First-principles data

Calculations on tetragonal Ag2 Pb1 S4 Zn1 (I-4) with PBEsol yield a lowest optical phonon at the zone centre (negative if imaginary) of 33.90 cm⁻¹, a mean lattice thermal conductivity at 300 K of 1.410 W/(m K), a lattice thermal conductivity across the c axis at 300 K of 1.439 W/(m K), a lattice thermal conductivity along the c axis at 300 K of 1.354 W/(m K) and a mean lattice thermal conductivity at 300 K with a single isotope of each element of 1.414 W/(m K).

Calculations on tetragonal Gd1 O1 Sn1 (P4/nmm) with r2SCAN yield a lowest optical phonon at the zone centre (negative if imaginary) of 44.80 cm⁻¹.

Calculations on MgBe2ZnSe4 (P-42m) with HSE06 yield a computed band gap of 3.6 eV.

Calculations on tetragonal Ru1 Ti5 (P4/mmm) with LDA yield a density of states within about 0.2 eV of the Fermi level of 1.408 states/eV per atom.